{"compound": "SiH₂(NiPr₂)⁻(g) → SiH(NiPr₂)⁻(g) + H(g)", "method": "ωB97M-V//ωB97X-D3(BJ)", "remark": "not checked against measurements", "dissociation energy at 0 K [eV]": 3.20}
{"compound": "a 4-layer stack of MoSi2N4 in AbBcBbA BcCaCcB CaAbAaC AbBcBbA stacking", "system": "sites lettered from the bottom, anions in capitals", "method": "rev-vdW-DF2 with spin-orbit coupling", "remark": "not checked against measurements", "valence-band maximum (VBM) at Γ vs. vacuum above the slab [eV]": -5.157, "layer-resolved VBM weight (layer 1, numbered bottom to top) [%]": 89, "layer-resolved VBM weight (layer 2, numbered bottom to top) [%]": 11, "layer-resolved VBM weight (layer 3, numbered bottom to top) [%]": 0.00, "layer-resolved VBM weight (layer 4, numbered bottom to top) [%]": 0.00, "conduction band edge at K with respect to the vacuum level above the slab [eV]": -3.836}
{"compound": "magnesium aluminate spinel", "space_group": "No. 227", "system": "Ge substitutional on Al", "method": "hybrid DFT (HSE06)", "nearest-neighbour Ge–O distance, charge state +1 [Å]": 1.89, "off-center displacement of Ge (charge state +1) [Å]": 0.00, "nearest-neighbour Ge–O distance, charge state -1 [Å]": 2.19, "off-center displacement of Ge (charge state -1) [Å]": 0.01}
{"compound": "NbN", "space_group": "P-6m2", "system": "Cu migration by the vacancy mechanism, on Nb's site, paired with a vacancy of Nb, rich limits set by the pure elements or spontaneous vacancies, ignoring other compounds", "method": "RPBE on r2SCAN geometries", "remark": "the same calculation in r2SCAN missed its lab check; diffusion in real samples may be far faster", "E_a for diffusion, equilibrium c_v, Nb-rich [eV]": 4.83, "E_a for diffusion, equilibrium c_v, N-rich [eV]": 2.92}
{"compound": "gas-phase dissociation Ru(acac)2(CO) → Ru(acac)2 + CO", "system": "acac: acetylacetonato", "method": "PBE0-D3(BJ)//ωB97X-D3(BJ)", "remark": "not checked against measurements", "0 K bond dissociation energy [eV]": 1.86}
{"compound": "reaction Hf(N(CH3)2)3N* → Hf(N(CH3)2)2N* + N(CH3)2* on Hf/N-terminated HfN(100)", "method": "harmonic transition-state theory on optB88-vdW//rev-vdW-DF2", "remark": "the same calculation in rev-vdW-DF2 missed its lab check on barriers; the program warned about an electronic state", "log10 of the forward rate constant in s⁻¹ at 200 °C": 1.2, "log10 of the forward rate constant in s⁻¹ at 300 °C": 3.3, "log10 of the forward rate constant in s⁻¹ at 400 °C": 4.8, "lg(k_rev/s⁻¹) at 300 °C, site-normalised, unit coverages": 4.2}
{"compound": "rutile cell of 8 TiO₂ formula units with 2 Ti replaced with Al and 1 O atom removed", "system": "pseudomorphic (001) film on RuO₂, lowest-energy arrangement identified, monoclinic Cm", "method": "DFT (PBEsol)", "remark": "not checked against measurements", "strain energy E_strain relative to the zero-stress cell [meV per formula unit]": 18.9, "½(σ_11 + σ_22) in the film plane (positive when tensile) [GPa]": -5.7, "applied in-plane strain ε_∥ (biaxial, tensile > 0) [%]": -1.80}
{"compound": "amorphous SiO₂ with 4.1 OH/nm²", "system": "reaction O-H* + SiHCl3 → O-SiCl3* + H2, 1.45 nm² supercell", "method": "r2SCAN+rVV10", "remark": "one patch of a glass that a learned potential made; the slab has a lower form", "H-H separation at the saddle point (bond formed in the reaction) [Å]": 1.46, "Si–O separation at the saddle point for the bond that forms [Å]": 1.73, "H–O separation at the saddle point for the bond that forms [Å]": 1.07, "O-H interatomic distance at the TS geometry (shorter of two bonds broken in the reaction) [Å]": 1.00, "oxygen–hydrogen distance in the transition state for the longer of the two such bonds broken in the reaction [Å]": 1.39, "d_TS(Si–H) of the bond cleaved in the reaction [Å]": 1.53}